Computed values

Compound & Symmetry & System & Theory & Result \\
\hline
HfSnS4 & C2/m & sheet, 2 layers & PBE+D3(BJ) & average nearest-neighbor distance 2.549 Å; geometric thickness (center to center of the outermost atoms) 8.788 Å; mean interlayer distance 5.845 Å \\
(110) fcc Cu surface & - & 7.6 Å thin film & PBEsol & average nearest-neighbor distance 2.464 Å; extent of the slab's atomic coordinates along the surface normal 6.156 Å; shortest interatomic distance 2.463 Å \\
(0001) D024 HfPd3 surface & P63/mmc & 7.0 Å thin film & PBE & average nearest-neighbor distance 2.753 Å; extent of the slab's atomic coordinates along the surface normal 4.619 Å; shortest interatomic distance 2.711 Å \\
(311) antifluorite Li2Te surface & - & 11.8 Å thin film & PBE & average nearest-neighbor distance 2.686 Å; extent of the slab's atomic coordinates along the surface normal 10.21 Å; shortest interatomic distance 2.543 Å \\
(11-20) Ti surface & P6/mmm & 11.3 Å thin film & PBEsol & average nearest-neighbor distance 2.631 Å; extent of the slab's atomic coordinates along the surface normal 8.911 Å; shortest interatomic distance 2.542 Å \\
Ga5P2As3 & Imm2 & (100) surface, 5.9 Å film & r²SCAN & average nearest-neighbor distance 2.379 Å; extent of the slab's atomic coordinates along the surface normal 4.516 Å; shortest interatomic distance 2.321 Å \\
In6Se5S & Cm & two-dimensional (2D) nanosheet, 2 monolayers & PBE+D3(BJ) & average nearest-neighbor distance 2.630 Å; geometric thickness (center to center of the outermost atoms) 13.71 Å; mean interlayer distance 8.292 Å \\
(110) θ-Al2O3 surface & C2/m & 5.7 Å thin film & PBE & average nearest-neighbor distance 1.776 Å; extent of the slab's atomic coordinates along the surface normal 4.964 Å; shortest interatomic distance 1.719 Å \\
PdP2 & C2/c & (001) surface, 12.4 Å film & PBEsol & average nearest-neighbor distance 2.236 Å; extent of the slab's atomic coordinates along the surface normal 11.16 Å; shortest interatomic distance 2.177 Å \\
InScTe3 & Cm & sheet, 2 layers & PBE+D3(BJ) & average nearest-neighbor distance 2.874 Å; geometric thickness (center to center of the outermost atoms) 16.96 Å; mean interlayer distance 9.978 Å \\
(001) ordered Ge0.5Si0.5O2 surface & P21 & 14.1 Å thin film & r²SCAN & average nearest-neighbor distance 1.640 Å; extent of the slab's atomic coordinates along the surface normal 13.46 Å; shortest interatomic distance 1.611 Å \\
HfZr & P-6m2 & (11-20) surface, 9.5 Å film & PBEsol & average nearest-neighbor distance 3.004 Å; extent of the slab's atomic coordinates along the surface normal 7.697 Å; shortest interatomic distance 2.969 Å \\